DFT results

Within DFT-LDA, a nanosheet of iron monoselenide (space group P4/nmm) (1 layer) (remark: doubtful) is found to have a density of states N(E) averaged over approximately EF ± 0.2 eV of 0.731 states/eV per atom.

the aluminium(10-11) surface (space group R-3m) (17.5 Å film) was studied in GGA-PBEsol, where its density of states N(E) averaged over approximately EF ± 0.2 eV equals 0.277 states/eV per atom.